Computed values

1. monoclinic Ba$_{2}$Sb$_{2}$HCl (Pm, no. 6): r2SCAN+rVV10 D$_{calc}$ 5.14 g cm⁻³, E$_{compound}$ − E$_{competing}$ phases 109 meV/atom, E$_{coh}$ 3.58 eV atom⁻¹, N(E$_{F}$) 0.02 per eV per atom
2. Ni2B (I4/mcm): r2SCAN, from the Fermi surface ⟨ħω_p⟩ 5.08 eV
3. monoclinic NaLaGe$_{2}$Se$_{4}$ (Cm, no. 8): r2SCAN, averaged at 300 K average effective mass of holes 0.55 m₀
4. tetragonal CaAl$_{2}$S$_{4}$ (I$\bar{4}$, no. 82): DFT (r2SCAN) hydrostatic piezoelectric strain constant 0.0 pC/N, maximum shear piezoelectric coefficient 129.3 pC/N, maximum thickness-shear electromechanical coupling coefficient k² 32.7 %
5. CaCdS2 (R-3m): a calculation of effective masses (r2SCAN on HSE06's structure, without spin-orbit coupling) average effective mass of holes 0.68 m₀, electron density-of-states effective mass 0.24 m₀, lightest principal electron mass 0.23 m₀, heaviest principal electron mass 0.26 m₀, vertical energy gap from the conduction band edge to the next band up 1.74 eV, hole DOS mass 2.30 m₀
6. tetragonal LaZr$_{2}$Os$_{5}$Ir (I4mm, no. 107): DFT (r2SCAN) (remark: the magnetic order is undecided) largest atom-resolved magnetic moment 0.41 μB, magnetic polarization J 0.04 T, absolute DOS spin polarization at E$_{F}$ 11 %, magnetic energy difference ΔE = E$_{other}$ − E$_{FM}$ (lowest-energy other order) 0.0 meV per magnetic atom
7. Rb2HfBr6 (I4/m): r2SCAN+rVV10 D$_{calc}$ 4.66 g cm⁻³, E$_{compound}$ − E$_{competing}$ phases -83 meV/atom, E$_{coh}$ 3.78 eV atom⁻¹
8. orthorhombic MgHg$_{2}$Se$_{2}$S (Cmc2$_{1}$, no. 36): DFT-PBE net spin moment 0.00 μB/atom
9. LiBeSb (P63mc): a calculation of masses (PBEsol's bands fitted to HSE06's, with spin-orbit coupling) electron complexity factor (HSE06) 8.0, electron density-of-states effective mass (HSE06) 1.38 m₀, smallest principal electron effective mass (HSE06) 0.25 m₀, m$_{e}$* (HSE06, heaviest direction) 1.42 m₀, minimum vertical separation between the two lowest conduction bands near the CBM (HSE06) 0.77 eV, assured electron complexity factor (HSE06) 8.0
10. CsSeCN (Pnma): hybrid DFT (HSE06) theoretical lowest direct bandgap 4.93 eV
11. trigonal Ga$_{3}$AsS$_{2}$ (P3m1, no. 156): DFT (r2SCAN) lightest principal electron mass 0.19 m₀, heaviest principal electron mass 0.23 m₀, electron density-of-states effective mass 0.19 m₀, vertical energy gap from the conduction band edge to the next band up 1.30 eV, minimum energy separation to the next conduction band for states near the CBM 1.22 eV, lowest hole effective mass in any crystal direction 0.36 m₀
12. rhombohedral LiBiTe$_{2}$ (R$\bar{3}$m, no. 166): r2SCAN, averaged at 300 K average effective mass of holes 0.68 m₀
13. tetragonal KICl$_{4}$ (I4/mcm, no. 140): DD-RSH-CAM with spin-orbit coupling theoretical energy by which the lowest direct gap exceeds the band gap with the DD-RSH-CAM functional 0.00 eV
14. cubic Mo$_{3}$Mn (Pm$\bar{3}$n, no. 223): DFT (r2SCAN) D$_{calc}$ 9.49 g cm⁻³, E$_{compound}$ − E$_{competing}$ phases 64 meV/atom, E$_{coh}$ 4.97 eV atom⁻¹, N(E$_{F}$) 0.91 per eV per atom
15. tetragonal LiAlS$_{2}$ (P$\bar{4}$m2, no. 115): DFT (r2SCAN) net spin moment 0.00 μB/atom
16. BiAlCl6 (P-1): r2SCAN+rVV10 D$_{calc}$ 3.39 g cm⁻³, E$_{compound}$ − E$_{competing}$ phases 5 meV/atom, E$_{coh}$ 3.30 eV atom⁻¹
17. orthorhombic BaCa$_{2}$Au$_{4}$ (Immm, no. 71): DFT (r2SCAN) theoretical band gap 0.00 eV
18. tetragonal BiOCl (P4/nmm, no. 129): r2SCAN+rVV10 net spin moment 0.00 μB/atom
19. LaSbSe (I4/mmm): DFT-PBEsol net spin moment 0.00 μB/atom
20. tetragonal Ca$_{3}$In$_{4}$N$_{2}$ (I4/mmm, no. 139): r2SCAN+rVV10 atomic volume 20.9 Å3/atom
21. trigonal Ba$_{2}$AcN$_{2}$Cl (P$\bar{3}$m1, no. 164): r2SCAN+rVV10 atomic volume 24.9 Å3/atom
22. rhombohedral MgHgO$_{2}$ (R$\bar{3}$m, no. 166), temperature: 300, bands: hse06, doping: 19: Boltzmann transport at a constant relaxation time (r2SCAN's bands fitted to HSE06's, with spin-orbit coupling) thermopower at n = 10¹⁹ cm⁻³ and T = 300 K within the constant scattering time approximation -374 μV K⁻¹, m*$_{cond}$ (10¹⁹ electrons/cm³, 300 K) 0.45 m₀, n-type complexity factor N$_{v}$*K* at 300 K and n = 10¹⁹ cm⁻³ 8.3, doping-optimized n-type power factor at 300 K for a 10 fs scattering time 21.2 μW/(cm K²), best-axis power factor S²σ at optimal electron doping at 300 K for a relaxation time of 10 fs 29.0 μW/(cm K²), n-type PF_best/PF_worst at 300 K and the optimal doping for the best axis 5.2
23. rhombohedral BaSrNH (R3m, no. 160): DFT (r2SCAN) net spin moment 0.00 μB/atom
24. orthorhombic Eu$_{2}$OsRh$_{4}$B$_{4}$ (Fmmm, no. 69): DFT (r2SCAN) D$_{calc}$ 10.28 g cm⁻³, E$_{compound}$ − E$_{competing}$ phases 16 meV/atom, E$_{coh}$ 6.00 eV atom⁻¹, N(E$_{F}$) 0.59 per eV per atom